Computed values

Q: What does r²SCAN give for weberite-type Ag₂Te₂O₇?
A: The D_calc is 6.84 g/cm3, the E_hull (compound itself excluded from the hull) is -1 meV/atom and the cohesive energy per atom is 3.51 eV/atom.

Task: estimate the evGW0 from r2SCAN result for iridium diphosphide (P2₁/c, No. 14).
Answer: minimum direct band gap (evGW0) 2.06 eV

Q: What does r²SCAN give for the (10-11) surface of Tl2MgNiAl14F48 (R3m) (remark: may be polar)?
A: The γ_surf is 0.88 J/m².

Q: What does Boltzmann equation in PET-MAD, on a structure that the potential relaxed and DFT didn't give for KGaSnP₂ (P6₃mc, No. 186) (temperature: 300)?
A: The average lattice thermal conductivity at 300 K from the Boltzmann transport equation with a machine-learned potential is 7.00 W/mK, the lattice thermal conductivity along the most conductive direction at 300 K from the Boltzmann transport equation with a machine-learned potential is 9.28 W/mK, the lattice thermal conductivity along the least conductive direction at 300 K (BTE, machine-learned potential) is 2.43 W/mK, the anisotropy factor κ_lat(max)/κ_lat(min) at T = 300 K from the BTE with MLIP force constants is 3.82, the average isotopically pure lattice thermal conductivity at 300 K (BTE, machine-learning potential) is 7.30 W/mK and the mean relative phonon linewidth at 300 K (BTE, machine-learning potential) is 1.15 %.